First-principles data

We ran RPBE//rev-vdW-DF2 on the dissociation of adsorbed CHCHCCH(O)CH2CH2CC into adsorbed CHCHCCH(O)CH2CHCC and H on Rh(100) and found that its reaction barrier measured from the adsorbed reactant is 1.32 eV.